Calculated properties

Crystal & Space group & System & Theory & Remark & Result \\
\hline
ZrHfCN & No. 160 & - & GGA-PBEsol & - & D(E) averaged from about 0.4 eV below to about 0.4 eV above EF 0.243 states/eV per atom \\
tetragonal SnO & - & - & vdW-DF-C09 & - & D(E) averaged from about 0.4 eV below to about 0.4 eV above EF 0.045 states/eV per atom \\
C15 YIr2 & Fd-3m & Co substituting for Ir, 1 in 16 & GGA-PBEsol & - & D(E) averaged from about 0.4 eV below to about 0.4 eV above EF 0.770 states/eV per atom \\
ordered RuP0.5Sb0.5 & No. 31 & neutral interstitial phosphorus (P_i), 32-atom cell & GGA-PBE & - & D(E) averaged from about 0.4 eV below to about 0.4 eV above EF 0.506 states/eV per atom \\
NbWS3Te & No. 156 & arsenic replacing sulfur (As_S) (site 3 of 3), 16.7% As & PBE+D3(BJ) & doubtful & D(E) averaged from about 0.4 eV below to about 0.4 eV above EF 0.657 states/eV per atom \\
Zr3CN & No. 148 & neutral interstitial carbon (C_i), 30-atom cell & r²SCAN & - & D(E) averaged from about 0.4 eV below to about 0.4 eV above EF 0.487 states/eV per atom \\
W3Ti3C5 & No. 8 & neutral titanium vacancy (V_Ti) (site 1 of 2), 33-atom cell & GGA-PBEsol & - & D(E) averaged from about 0.4 eV below to about 0.4 eV above EF 0.327 states/eV per atom \\
MnKAs & No. 129 & neutral arsenic antisite on the manganese site (As_Mn), 24-atom cell & GGA-PBEsol & - & D(E) averaged from about 0.4 eV below to about 0.4 eV above EF 0.278 states/eV per atom; spin polarization near EF -34.34 %; net spin magnetisation per cell 4.046 μB; largest local spin magnetic moment μ_spin 3.557 μB \\
WSiC2 & No. 186 & phosphorus replacing carbon (P_C) (4-fold site), 1 in 16 & GGA-PBE & doubtful: the average over energy may be far from the value at the Fermi level itself, and can even change the other way & D(E) averaged from about 0.4 eV below to about 0.4 eV above EF 0.388 states/eV per atom \\
TaNb2TiC4 & No. 10 & neutral niobium vacancy (V_Nb) (site 1 of 2), 32-atom cell & r²SCAN & - & D(E) averaged from about 0.4 eV below to about 0.4 eV above EF 0.256 states/eV per atom \\
zincblende TaC & - & neutral interstitial fluorine atom (F_i), 32-atom cell & AM05 & - & D(E) averaged from about 0.4 eV below to about 0.4 eV above EF 0.370 states/eV per atom \\
Al2Ga2N3As & No. 156 & neutral aluminum antisite on the arsenic site (Al_As), 32-atom cell & GGA-PBEsol & - & D(E) averaged from about 0.4 eV below to about 0.4 eV above EF 0.153 states/eV per atom \\